Computed values

RbAlSe₂O₈ [P3̄m1], under an applied pressure of 12 GPa by mBJ (remark: doubtful) => hole mass (harmonic mean over directions) 3.056 m_e
Li₂BeSiTe₄ [P1], (001)-plane biaxial strain: +1.5% by GGA-PBEsol (remark: doubtful) => hole mass (harmonic mean over directions) 0.614 m_e